First-principles data

Task: estimate the HSE06 hybrid DFT result for a C dangling bond (backed by three Si) with B in place of the C near the interface of SiO2 on the polar faces of 4H-SiC (1.0 Å into the 4H-SiC from interface 2, the C face, (000-1), of 4H-SiC against SiO2) (remark: one site in one model).
Answer: total spin moment in charge state 0 0.00 μ_B, shortest bond length of the B atom, to Si, charge state 0 1.918 Å and intrinsic atomic orbital (IAO) partial charge of B in charge state 0 -0.56 e

Task: estimate the HSE06 hybrid DFT result for substitutional B on a threefold-coordinated Ge site with three Ge neighbors near the HfO2/Ge(001) interface (0.6 Å into the Ge from interface 2, the lower (001) face of Ge against HfO2) (remark: one site in one model).
Answer: total spin moment in charge state -2 0.00 μ_B, shortest bond length of the B atom, to Ge, charge state -2 2.020 Å and intrinsic atomic orbital (IAO) partial charge of B in charge state -2 -0.79 e

Task: estimate the HSE06 hybrid DFT result for O_i at the a-SiO2/a-InGaZnO4 interface (model no. 2) (5.1 Å into the amorphous SiO2 from interface 1, bonded to 2 Si at charge 0) (remark: one site in one model; the defect moves or rebonds away from this site).
Answer: total spin moment in charge state 0 0.00 μ_B, shortest bond length of the O atom, to Si, charge state 0 1.615 Å and intrinsic atomic orbital (IAO) partial charge of O in charge state 0 -0.91 e

Q: What does HSE06 hybrid DFT give for a missing arsenic atom near the interface of In0.5Ga0.5P coherently grown on GaAs(001) (4.9 Å into the GaAs from interface 1, at a site bonded to 4 Ga) (remark: one site in one model)?
A: The total spin moment in charge state +3 is 0.00 μ_B and the closest Ga–Ga distance across the vacancy at charge +3 is 4.86 Å.

Task: estimate the r2SCAN meta-GGA result for an extra Sn atom in silicon-rich hydrogenated amorphous silicon nitride (SiN:H) with 13% H (charge +1, mean over cells' lowest sites) (remark: the glass is a bond-switching model).
Answer: total magnetisation 1 μ_B

Task: estimate the HSE06 hybrid DFT result for an O vacancy with added F near the interface of monoclinic HfO2(001) on amorphous SiO2 (0.5 Å into the monoclinic HfO2 from interface 2) (remark: one site in one model).
Answer: total spin moment in charge state -2 1 μ_B, shortest bond length of the F atom, to Hf, charge state -2 2.091 Å, intrinsic atomic orbital (IAO) partial charge of F in charge state -2 -0.48 e and largest atomic Hirshfeld spin population, on Si, charge state -2 0.47 μ_B

Task: estimate the HSE06 hybrid DFT result for a Ga dangling bond (backed by three N) with added OH near the interface of Si3N4 on the polar faces of Al0.25Ga0.75N (0.6 Å into the Al0.25Ga0.75N from interface 1, the metal face, (0001), of Al0.25Ga0.75N against Si3N4) (remark: one site in one model; the passivant also bonds to other atoms; its depth differs with its charge).
Answer: total spin moment in charge state +1 1 μ_B and largest atomic Hirshfeld spin population, on N, charge state +1 0.45 μ_B

Q: What does HSE06 hybrid DFT give for a vacant indium site near the boundary between the Al2O3 overlayer and arsenic-terminated In0.5Ga0.5As(001) (2.3 Å into the In0.5Ga0.5As from interface 2, the lower As-terminated (001) face of In0.5Ga0.5As against Al2O3, at a site bonded to 4 As) (remark: one site in one model; the defect moves or rebonds away from this site)?
A: The total spin moment in charge state -1 is 0.00 μ_B and the closest As–As distance across the vacancy at charge -1 is 2.49 Å.

Task: estimate the HSE06 hybrid DFT result for an N dangling bond (backed by two Si) with added F near the interface of Si2N2O on Si(001) (4.6 Å into the amorphous Si2N2O from interface 1) (remark: one site in one model).
Answer: total spin moment in charge state 0 0.00 μ_B, shortest bond length of the F atom, to N, charge state 0 1.441 Å and intrinsic atomic orbital (IAO) partial charge of F in charge state 0 -0.25 e

Task: estimate the HSE06+D3(BJ) result for H at an interstitial site near the interface between the WSe2 monolayer and its amorphous HfO2 overlayer (0.4 Å into the monolayer WSe2 from interface 2, bonded to 1 O at charge +1, bonded to 1 Hf at charge -1) (remark: one site in one model; its depth differs with its charge).
Answer: total spin moment in charge state +1 0.00 μ_B, shortest bond length of the H atom, to O, charge state +1 1.005 Å and intrinsic atomic orbital (IAO) partial charge of H in charge state +1 0.38 e

Q: What does HSE06 hybrid DFT give for nitrogen substituting for oxygen near the interface of amorphous HfO2 on amorphous InGa3Zn2O8 (0.1 Å into the amorphous InGa3Zn2O8 from interface 1, at a site bonded to 2 Hf + 1 In) (remark: one site in one model; its depth differs with its charge)?
A: The total spin moment in charge state +1 is 0.00 μ_B, the shortest bond length of the N atom, to O, charge state +1 is 1.442 Å and the intrinsic atomic orbital (IAO) partial charge of N in charge state +1 is -0.53 e.

Q: What does HSE06 hybrid DFT give for V_O + N near the interface of amorphous SiO2 on beta-Ga2O3(-201) (1.0 Å into the β-Ga2O3 from interface 1) (remark: one site in one model)?
A: The total spin moment in charge state +1 is 0.00 μ_B, the shortest bond length of the N atom, to O, charge state +1 is 1.420 Å and the intrinsic atomic orbital (IAO) partial charge of N in charge state +1 is -0.47 e.

Q: What does HSE06 hybrid DFT give for a gallium dangling bond back-bonded to three N atoms with an F atom added, near the interface of Si3N4 on the polar faces of GaN (0.6 Å into the GaN from interface 1, the Ga face, (0001), of GaN against Si3N4) (remark: one site in one model; the passivant also bonds to other atoms)?
A: The total spin moment in charge state +2 is 0.00 μ_B, the shortest bond length of the F atom, to Si, charge state +2 is 1.702 Å and the intrinsic atomic orbital (IAO) partial charge of F in charge state +2 is -0.47 e.

Q: What does HSE06 hybrid DFT give for a regular Si-Si bond with 2 added Cl atoms near the nitrided SiO2/Si(001) interface (1.2 Å into the Si from interface 1) (remark: one site in one model; the defect moves or rebonds away from this site)?
A: The total spin moment in charge state 0 is 0.00 μ_B.

Task: estimate the HSE06-D3(BJ) on r²SCAN+rVV10 geometries result for one H2 molecule on unsupported monolayer 1H-MoSe2 with a single top-side Se vacancy (dissociated and chemisorbed) (remark: one such state, which may not be the lowest).
Answer: total magnetization 2 μ_B, largest antiparallel local magnetic moment (magnitude, within the PAW sphere) 0.14 μ_B, max. local moment magnitude (PAW sphere) 0.84 μ_B and theoretical Γ-point energy gap Eg in a supercell with 80 sheet atoms 1.37 eV

Task: estimate the HSE06 hybrid DFT result for a Si dangling bond (backed by three C) with added OH near the interface of Al2O3 on 4H-SiC(0001) (0.9 Å into the 4H-SiC from interface 1, the Si face, (0001), of 4H-SiC against Al2O3) (remark: one site in one model; the passivant also bonds to other atoms; its depth differs with its charge).
Answer: total spin moment in charge state 0 0.00 μ_B

Task: estimate the HSE06 hybrid DFT result for nitrogen substituting for oxygen near the interface of amorphous Al2O3 on amorphous InGa3Zn2O8 (1.1 Å into the amorphous InGa3Zn2O8 from interface 1, at a site bonded to 2 Ga + 1 In) (remark: one site in one model).
Answer: total spin moment in charge state +5 0.00 μ_B, shortest bond length of the N atom, to O, charge state +5 1.231 Å and intrinsic atomic orbital (IAO) partial charge of N in charge state +5 0.40 e

Q: What does HSE06 hybrid DFT give for a normal As-As bond with 2 extra F atoms near the Al2O3/GaAs(001) interface with As termination (1.0 Å into the GaAs from interface 1, the upper As-terminated (001) face of GaAs against Al2O3) (remark: one site in one model; the passivant doesn't stay bonded at the defect; the defect moves or rebonds away from this site)?
A: The total spin moment in charge state -1 is 1 μ_B and the largest atomic Hirshfeld spin population, on As, charge state -1 is 0.56 μ_B.

Q: What does HSE06 hybrid DFT give for a silicon vacancy (V_Si) near the interface of SiO2 with (001)-oriented Si0.75Ge0.25 coherently strained to silicon (5.0 Å into the Si0.75Ge0.25 from interface 1, at a site bonded to 1 Ge + 3 Si) (remark: one site in one model)?
A: The total spin moment in charge state +1 is 1 μ_B, the min. Si-Ge distance across vacancy (charge state +1) is 2.76 Å and the largest atomic Hirshfeld spin population, on Si, charge state +1 is 0.49 μ_B.

Task: estimate the HSE06 hybrid DFT result for vacant O site near the junction of Al2O3 with the (001) surface of Si (2.3 Å into the amorphous Al2O3 from interface 2, the lower (001) face of Si against Al2O3, at a site bonded to 3 Al) (remark: one site in one model).
Answer: total spin moment in charge state +1 1 μ_B, closest Al–Al distance across the vacancy at charge +1 3.28 Å and largest atomic Hirshfeld spin population, on Al, charge state +1 0.53 μ_B

Q: What does HSE06 hybrid DFT give for P at the In site near the interface of pseudomorphic In0.5Ga0.5As on an InP(001) substrate (6.8 Å into the InP from interface 1, at a site bonded to 4 P) (remark: one site in one model)?
A: The total spin moment in charge state -1 is 1 μ_B, the nearest-neighbour distance of the P atom (P–P), q = -1 is 2.280 Å, the intrinsic atomic orbital (IAO) partial charge of P in charge state -1 is 0.01 e and the largest atomic Hirshfeld spin population, on P, charge state -1 is 0.30 μ_B.

Task: estimate the HSE06 hybrid DFT result for V_O with NH added, near the amorphous Al2O3/amorphous InGaZnO4 interface (6.4 Å into the amorphous InGaZnO4 from interface 1) (remark: one site in one model; the passivant doesn't stay bonded at the defect; its depth differs with its charge).
Answer: total spin moment in charge state +5 1 μ_B and largest atomic Hirshfeld spin population, on N, charge state +5 0.46 μ_B

Task: estimate the HSE06 hybrid DFT result for O_i near the a-HfO2/a-In2O3 interface (1.4 Å into the amorphous In2O3 from interface 1, bonded to 2 In + 1 O at charge +2, bonded to 4 In at charge -2) (remark: one site in one model).
Answer: total spin moment in charge state -1 1 μ_B, shortest bond length of the O atom, to In, charge state -1 2.099 Å, intrinsic atomic orbital (IAO) partial charge of O in charge state -1 -0.82 e and largest atomic Hirshfeld spin population, on O, charge state -1 0.74 μ_B

Task: estimate the HSE06 hybrid DFT result for interstitial H near the interface of SiO2 on relaxed Si0.25Ge0.75(001) (8.6 Å into the Si0.25Ge0.75 from interface 1, bonded to 1 Ge + 1 Si at charge +1, bonded to 1 Si at charge -1) (remark: one site in one model).
Answer: total spin moment in charge state +1 0.00 μ_B, shortest bond length of the H atom, to Si, charge state +1 1.570 Å and intrinsic atomic orbital (IAO) partial charge of H in charge state +1 -0.12 e

Q: What does HSE06 hybrid DFT give for interstitial O near the interfaces of the HfO2/SiO2/Si(110) structure (1.6 Å into the amorphous HfO2 from interface 3, the second interface of SiO2 with HfO2, bonded to 2 Hf + 1 O at charge 0, bonded to 3 Hf at charge -2) (remark: one site in one model; the defect moves or rebonds away from this site)?
A: The total spin moment in charge state -2 is 0.00 μ_B, the shortest bond length of the O atom, to Hf, charge state -2 is 2.033 Å and the intrinsic atomic orbital (IAO) partial charge of O in charge state -2 is -0.77 e.

Q: What does r2SCAN meta-GGA give for an extra Sn atom in amorphous Si2N2O (charge 0, mean over cells) (remark: a learned potential made the glass; the guest binds to a flaw of the glass in some cells)?
A: The initial-state total magnetic moment for migration is 0.0 μ_B, the nearest-neighbor distance of Sn in the initial state of migration is 2.18 Å and the glass strain energy at the initial minimum of the migration path is 4.15 eV.

Q: What does HSE06 hybrid DFT give for interstitial O near the interfaces of the Hf0.5Zr0.5O2/SiO2/Si(001) structure (0.1 Å into the amorphous Hf0.5Zr0.5O2 from interface 2, the first interface of SiO2 with Hf0.5Zr0.5O2, bonded to 1 Si + 2 Zr at charge 0, bonded to 1 Si + 2 Zr at charge -2) (remark: one site in one model; the defect moves or rebonds away from this site)?
A: The total spin moment in charge state 0 is 0.00 μ_B, the shortest bond length of the O atom, to Si, charge state 0 is 1.634 Å and the intrinsic atomic orbital (IAO) partial charge of O in charge state 0 is -0.90 e.